rMS-RPBEl predicts that Li3PSe4 (space group Pmn21) ((010) plane strained biaxially by -0.8%) has a hole effective mass (harmonic mean over directions) of 1.283 m₀. r2SCAN+rVV10 predicts that AlB2N3 (space group Cm) (3 GPa) (remark: doubtful) has a hole effective mass (harmonic mean over directions) of 1.064 m₀.